- wurtzite magnesium oxide, at 3 GPa: WC electron effective mass 0.35 m0
- W4SSe7 (P3m1): LDA (remark: doubtful: it includes the strain energy of another functional's geometry) formation energy from the elements -0.65 eV/atom
- AgH2N (No. 82): PBEsol volume 10.9 Å^3/atom
- Re2AgAl (P4/mmm): PBE density of states within about 0.2 eV of the Fermi energy 0.941 states/eV per atom, Fermi-surface average of vF 4.063 10⁵ m/s
- ordered Si0.375Ge0.625 (No. 215): LDA (remark: without LO-TO splitting) highest phonon wavenumber at q = 0 (without LO–TO splitting) 410 cm^-1
- CaCuP (No. 194), -1% biaxial strain in the (0001) plane: r²SCAN volume 18.1 Å^3/atom
- ordered Cd0.125Hg0.125Zn0.75S (No. 156), +4.5% shear strain between [11-20] and [1-100]: PBE harmonic mean of the directional hole effective masses 0.479 m0
- bismuth antimonide (No. 216): rSCAN formation energy from the elements 0.28 eV/atom